| crystal | space group | system | functional | remark | γ (relative to bulk and molecular H2) [J m-2] |
|---|---|---|---|---|---|
| 4H-germanium | - | (10-10)-oriented surface, 13.9 Å film, hydrogen-capped | r2SCAN+D3(BJ) | doubtful: it includes the strain energy of another functional's geometry | 0.420 |
| GeSi | P3m1 | (11-20)-oriented surface, 6.0 Å film, hydrogen-capped | PET-OMAD-S (machine-learned potential) | - | 0.218 |
| 3C-SiC | F-43m | (110) surface, 7.7 Å film, hydrogen-capped | PET-MAD-S 1.6+D3(BJ) (machine-learned potential) | - | 0.269 |